Computed values

formula	space group	system	theory	remark	E − E(P3m1 order, 12% unlike pairs) [meV atom⁻¹]
WMoN$_{2}$ (tungsten molybdenum nitride)	P6$_{3}$/mmc, No. 194	-	revTPSS	doubtful: it includes the strain energy of another functional's geometry	38.28
CrMoN$_{2}$ (chromium molybdenum nitride)	P$\bar{3}$m1, No. 164	P-3m1 order with 12% unlike pairs	PBE	doubtful	1.020
Mo$_{4}$SSe$_{5}$Te$_{2}$	P3m1, No. 156	P3m1 order with 4% unlike pairs	PBE+D3(BJ)	-	0.843